Computed values

HSE06 run on cubic Y2O3 (space group Ia-3), vacancy of O, net spin 0 μB at charge +2 and 1 μB at charge +1 (remark: the host also self-traps holes; such energies were too low in their lab check) finished: vertical photoluminescence energy for hole capture at charge +1 = 2.03 eV, optical ionization energy (vertical) for hole detrapping from charge +2 = 4.09 eV
HSE06 run on β-Si3N4 (space group P63/m), Au on Si's site, net spin 0 μB at charge -1 and 1 μB at charge -2, in a metastable form at charge -1 (remark: a lower electronic state was found; such energies were too low in their lab check) finished: classical (Franck-Condon) emission energy for radiative electron capture at charge -1 = 2.97 eV, vertical photoionization energy for electron emission from charge state -2 = 4.28 eV, vertical photoluminescence energy for hole capture at charge -2 = 1.49 eV, optical ionization energy (vertical) for hole detrapping from charge -1 = 2.80 eV
DD-r2SCAN run on 2H-aluminum nitride, Be_Al-v_Al complex, total spin moment of 1 μB in the +1 charge state and 0 μB in the 0 charge state, with a metastable structure in the 0 charge state (remark: the same atoms are lower as another defect; such values missed their lab check) finished: classical (Franck-Condon) emission energy for radiative electron capture at charge +1 = 3.64 eV, vertical photoionization energy for electron emission from charge state 0 = 5.33 eV, vertical photoluminescence energy for hole capture at charge 0 = 1.32 eV, optical ionization energy (vertical) for hole detrapping from charge +1 = 3.00 eV
r2SCAN run on monoclinic gallium(III) oxide, Cr_Ga center, at the Ga site with 6 O neighbors (average distance 2.00 Å), spin moment 1 μB in the +2 charge state and 2 μB in the +1 charge state, with the +2 charge state in a metastable structure (remark: may be a broken-symmetry spin state; one charge would lose its carrier to a band; such energies were too low in their lab check) finished: classical (Franck-Condon) emission energy for radiative electron capture at charge +2 = 2.55 eV
DD-r2SCAN run on alpha-quartz silicon dioxide, Ag_i center, total magnetic moment 1 μB for q = +2 and 0 μB for q = +1 (remark: such values missed their lab check) finished: classical (Franck-Condon) emission energy for radiative electron capture at charge +2 = 7.67 eV, vertical photoionization energy for electron emission from charge state +1 = 10.31 eV, vertical photoluminescence energy for hole capture at charge +1 = 0.27 eV, optical ionization energy (vertical) for hole detrapping from charge +2 = 2.91 eV
DD-r2SCAN run on c-silicon, Ag_Si center, total magnetic moment 2 μB for q = +1 and 1 μB for q = 0 (remark: the spin is unsure; such values missed their lab check) finished: classical (Franck-Condon) emission energy for radiative electron capture at charge +1 = 0.81 eV, vertical photoionization energy for electron emission from charge state 0 = 0.96 eV, vertical photoluminescence energy for hole capture at charge 0 = 0.19 eV, optical ionization energy (vertical) for hole detrapping from charge +1 = 0.34 eV
DD-r2SCAN run on germanium-I, Ga_Ge-v_Ge complex, total magnetic moment 0 μB for q = -1 and 1 μB for q = -2 (remark: the spin is unsure; depends on the cell's size; such values missed their lab check) finished: classical (Franck-Condon) emission energy for radiative electron capture at charge -1 = 0.33 eV, vertical photoionization energy for electron emission from charge state -2 = 0.38 eV, vertical photoluminescence energy for hole capture at charge -2 = 0.33 eV, optical ionization energy (vertical) for hole detrapping from charge -1 = 0.37 eV
r2SCAN run on zincblende Si0.5Ge0.5 (space group F-43m, No. 216), Pt_Si center, atomically ordered alloy, net magnetization 1 μB/cell (q = +1), 2 μB/cell (q = 0) (remark: the same atoms are lower as another defect; the spin is unsure; such energies were too low in their lab check) finished: classical (Franck-Condon) emission energy for radiative electron capture at charge +1 = 0.49 eV, vertical photoionization energy for electron emission from charge state 0 = 0.58 eV, vertical photoluminescence energy for hole capture at charge 0 = 0.19 eV, optical ionization energy (vertical) for hole detrapping from charge +1 = 0.29 eV
DD-r2SCAN run on wurtzite gallium(III) nitride, K_Ga center, total magnetic moment 1 μB for q = -1 and 0 μB for q = -2 (remark: such values missed their lab check) finished: classical (Franck-Condon) emission energy for radiative electron capture at charge -1 = 1.06 eV, vertical photoionization energy for electron emission from charge state -2 = 2.47 eV, vertical photoluminescence energy for hole capture at charge -2 = 1.22 eV, optical ionization energy (vertical) for hole detrapping from charge -1 = 2.63 eV
r2SCAN run on monoclinic HfO2 (space group P21/c), interstitial N, net spin 0 μB at charge +1 and 1 μB at charge 0, in a metastable form at charge 0 (remark: the host also self-traps holes; such energies were too low in their lab check) finished: vertical photoluminescence energy for hole capture at charge 0 = 0.35 eV
r2SCAN run on zircon-type hafnium orthosilicate, v_Hf center, total magnetic moment 1 μB for q = +1 and 0 μB for q = 0 (remark: such energies were too low in their lab check) finished: classical (Franck-Condon) emission energy for radiative electron capture at charge +1 = 4.58 eV, optical ionization energy (vertical) for hole detrapping from charge +1 = 1.42 eV
HSE06 run on zincite (zinc(II) oxide), Mn_Zn center, total magnetic moment 3 μB for q = +2 and 4 μB for q = +1 (remark: such energies were too low in their lab check) finished: classical (Franck-Condon) emission energy for radiative electron capture at charge +2 = 1.14 eV, optical ionization energy (vertical) for hole detrapping from charge +2 = 1.40 eV
HISS run on HfZrO4 (space group Pc), Pt on Hf's site, net spin 1 μB at charge -1 and 0 μB at charge -2, in a metastable form at charge -2 (remark: such values missed their lab check) finished: classical (Franck-Condon) emission energy for radiative electron capture at charge -1 = 1.19 eV, vertical photoionization energy for electron emission from charge state -2 = 4.26 eV
HISS run on 4H-silicon carbide, N_i center, total magnetic moment 1 μB for q = +2 and 0 μB for q = +1 (remark: such values missed their lab check) finished: classical (Franck-Condon) emission energy for radiative electron capture at charge +2 = 2.79 eV, optical ionization energy (vertical) for hole detrapping from charge +2 = 0.89 eV
r2SCAN run on baddeleyite (zirconium dioxide), Re_Zr center, total magnetic moment 2 μB for q = +1 and 3 μB for q = 0 (remark: a lower electronic state was found; the host also self-traps holes; such energies were too low in their lab check) finished: vertical photoluminescence energy for hole capture at charge 0 = 1.13 eV, optical ionization energy (vertical) for hole detrapping from charge +1 = 3.87 eV
r2SCAN run on IGZO (space group P2/m, No. 10), Sn_Ga-v_O complex, cation-ordered structure, O site coordinated by 2 Ga + 2 Zn (mean distance 1.99 Å), total magnetic moment 1 μB for q = +2 and 0 μB for q = +1 (remark: one charge is never the lowest (negative U); the pair isn't bound at some charges; such energies were too low in their lab check) finished: classical (Franck-Condon) emission energy for radiative electron capture at charge +2 = 0.75 eV, optical ionization energy (vertical) for hole detrapping from charge +2 = 1.04 eV
HSE06 run on carbon (space group Fd-3m, No. 227), Fe_C center, total magnetic moment 1 μB for q = +1 and 0 μB for q = 0 (remark: such energies were too low in their lab check) finished: classical (Franck-Condon) emission energy for radiative electron capture at charge +1 = 4.85 eV, vertical photoionization energy for electron emission from charge state 0 = 4.98 eV, vertical photoluminescence energy for hole capture at charge 0 = 0.32 eV, optical ionization energy (vertical) for hole detrapping from charge +1 = 0.45 eV